First-principles data

Sc3CuGa3Ge2 (space group No. 189) / OFR2 / DOS within ~0.2 eV of E_F 0.470 states/eV per atom
Zr3Ir2PdAl3 (space group P-62m) / r2SCAN-L / DOS within ~0.2 eV of E_F 0.421 states/eV per atom
Ni3Te4 (space group R-3m) / HISS / DOS within ~0.2 eV of E_F 0.473 states/eV per atom
ReGe (space group P213) / r²SCAN / DOS within ~0.2 eV of E_F 0.683 states/eV per atom